First-principles data

RPBE-D3//r2SCAN+rVV10 run on Br2 adsorbed on hydroxylated m-ZrO2(-111), 4.5 bridging OH nm⁻², coverage 0.75 per nm², intact (remark: not checked against measurements; a bond of the surface opens) finished: adsorbate binding energy Eb (more negative = stronger binding) = -0.75 eV
DFT-HSE06 run on an O vacancy with added 2 H near the interface of amorphous Al2O3 on amorphous SiO2, 1.2 Å into the amorphous Al2O3 from interface 1 (remark: one site in one model; the passivant doesn't stay bonded at the defect) finished: total spin magnetisation in charge state +3 = 1 μ_B, largest atomic Hirshfeld spin population, on Al, charge state +3 = 0.31 μ_B
transition-state theory on rev-vdW-DF2//r2SCAN+rVV10 run on bare Cu(111) surface, tricarbonyl(trimethylenemethane)ruthenium adsorbed on a full inhibitor layer of ethanol (bound by EtOH → C2H5O* + ½ H2; 4.7 per nm²), less one molecule per cell,, 1.48 nm² cell, gas at 10 Pa (remark: not checked against measurements; the inhibitors move aside, over an unknown barrier; with estimated vibrations) finished: log10 of the equilibrium fractional coverage by the intact molecule at 250 °C, ignoring reactions = -10.0
PBE0-D3(BJ)/SMD//B3LYP-D4 with no outer waters run on reaction [Sc(H2O)7]³⁺ + NO3⁻ ⇌ [Sc(NO3)(H2O)5]²⁺ + 2 H2O in aqueous solution, ligand, in any protonation state: nitrate (remark: the same calculation in ωB97M-V/SMD missed its lab check; the method's mean absolute error on like measurements is 8.8 log units) finished: common logarithm of the equilibrium binding constant at 25 °C = 7.0
PBE0-D3(BJ) on r2SCAN+rVV10 geometries run on densified a-SiO2, one Xe atom (remark: not checked against measurements; the glass is a bond-switching model) finished: solution energy E_sol at the lowest-energy site (gas-phase reference, negative = bound, median over 5 simulation cells) = 0.67 eV
DFT-r2SCAN run on TiSi (titanium monosilicide) in Pnma, orthorhombic, oxygen trapped by the titanium vacancy (remark: not checked against measurements) finished: base-10 logarithm of the number of vacancies per host atom needed to bind half of the oxygen atoms at 100 °C = -14.2, base-10 logarithm of the number of vacancies per host atom needed to bind half of the oxygen atoms at 400 °C = -8.1, base-10 logarithm of the number of vacancies per host atom needed to bind half of the oxygen atoms at 800 °C = -5.3
PBE0-D3(BJ)//ωB97X-D3(BJ) run on the gas-phase dissociative ionization e⁻ + ScCl3(NCMe) → ScCl3⁺ + MeCN + 2 e⁻, NCMe: acetonitrile (remark: not checked against measurements) finished: thermodynamic threshold (T = 0 K) = 12.11 eV
r2SCAN+rVV10 run on a free-standing (110) film of 6 cation layers cut from tetragonal (P42/nmc) Hf0.5Zr0.5O2, indexed on a 3.6 × 3.6 × 5.2 Å cell, Hf and Zr in alternate planes, with 1 × (O added as a peroxide) on each face per 26 Å² cell (remark: not checked against measurements; it may have no barrier to the lower form; only metastable) finished: layer-resolved ECoN, cation layer 1 from the higher-E_vac surface = 5.9, layer-resolved ECoN, cation layer 2 from the higher-E_vac surface = 6.5, layer-resolved ECoN, cation layer 3 from the higher-E_vac surface = 6.6, layer-resolved ECoN, cation layer 4 from the higher-E_vac surface = 6.5, layer-resolved ECoN, cation layer 5 from the higher-E_vac surface = 6.5, layer-resolved ECoN, cation layer 6 from the higher-E_vac surface = 6.0
DFT-HSE06 run on ζ-diniobium pentoxide, As at an interstitial site (As_i), with the pure elements as reservoirs (remark: a lower state may be missing; an unsure finite-size correction; not checked against measurements) finished: ΔHf (EF = E_VBM + Eg/2) = -1.86 eV, stable charge state q at midgap EF = 5 e, defect formation energy at the valence band maximum (q = +5) = -12.29 eV
r2SCAN with semicore states run on amorphous multicomponent oxide with In, Ga and Zn cations in a mole ratio of 2:2:1, O atom (bonded to 2 In and 2 Ga at 1.89 to 2.36 Å), defect-free, quenched sample 2 (remark: such values missed their lab check; a learned potential made the glass; the sign means little, as η is near 1) finished: C_Q(¹⁷O) = 2.96 MHz
DFT (LDA) run on stack of MoS2, MoS2 and WS2 (bottom to top) in AbA BcB CbC stacking, sites lettered from the bottom, anions in capitals, strained to a common lattice (remark: not checked against measurements) finished: perpendicular separation of neighbouring atomic planes across the gap between layers 1 and 2 from the bottom = 2.892 Å, perpendicular separation of neighbouring atomic planes across the gap between layers 2 and 3 from the bottom = 2.935 Å
HSE06 (partly with r2SCAN force constants) + T-matrix and Boltzmann transport run on wurtzite zinc monoxide in P6_3mc, hexagonal, Ti incorporated on the Zn sublattice (Ti_Zn), charge +2, no free-carrier scattering, 1e20 defects/cm³ (remark: the same calculation in r2SCAN missed its lab check on dopants that give free carriers; the defect's scattering is probably a little low) finished: average phonon-defect relaxation rate 1/τ at 1.5 THz, force-constant change only = 1.2 ns⁻¹, average phonon-defect relaxation rate 1/τ at 2 THz, force-constant change only = 3.9 ns⁻¹, average phonon-defect relaxation rate 1/τ at 3 THz, force-constant change only = 39 ns⁻¹, average phonon-defect relaxation rate 1/τ at 4 THz, force-constant change only = 55 ns⁻¹
RPBE on rescaled PBEsol geometries run on Mo (molybdenum) in Im-3m, cubic, large two-dimensional adatom island on the (110) face, unreconstructed, Wulff shape at 0 K from the step along [1-11], the step along [001] and the step along [1-10] (remark: the same calculation in r2SCAN+rVV10 missed its lab check) finished: greatest island width divided by narrowest island width = 1.36, relative contribution of step edges parallel to [1-11] to the island perimeter = 75 %, relative contribution of step edges parallel to [001] to the island perimeter = 15 %, relative contribution of step edges parallel to [1-10] to the island perimeter = 10 %
HISS run on Si dangling bond (backed by two Ge and one O) with added OH near the interface of HfO2/SiO2 on Si0.75Ge0.25(001) strained to Si, 0.4 Å into the Si0.75Ge0.25 from interface 4, the lower (001) face of Si0.75Ge0.25 against SiO2 (remark: one site in one model; shallow levels aren't counted; a lower structure may be missing) finished: charge state stable throughout the band gap of Si0.75Ge0.25 = 0.00 e
RPBE//r2SCAN+rVV10 run on chlorinated monoclinic HfO2(-111), with 9.2 Cl per nm², ligand transfer Cl* + Zn(C2H5)2 → C2H5* + ZnCl(C2H5), which hands C2H5 to a top Hf atom (originally bonded to 4 O and 3 Cl), 1.31 nm² cell (remark: r2SCAN+rVV10 missed its lab check on barriers; a lower path may exist; includes the strain of a crowded layer; the product has a lower form; the products lie above the transition state; the saddle covers only part of the step) finished: overall activation energy with desorption included, taken as the largest climb from any state to a later one = 1.88 eV
optB88-vdW//rev-vdW-DF2 run on decomposition of adsorbed Mo((CH3)3CN)(NH2) to adsorbed Mo(NH2) and (CH3)3CN on the (001) surface of β-Mo2N terminated by molybdenum and nitrogen (remark: the same calculation in rev-vdW-DF2 missed its lab check; the program warned about an electronic state) finished: forward activation barrier from the adsorbed reactant = 1.53 eV